First-principles data

intermetallic W5MoAl2 (P-4m2, no. 115), neutral Al vacancy defect, periodic cell with 32 atoms / DFT (PBEsol) / density of states N(E) averaged over approximately E_F ± 0.4 eV 0.372 states/eV per atom
LaIrZn (Imma) / PET-OMAD-S (machine-learned potential) / volume per atom 18.7 A^3/atom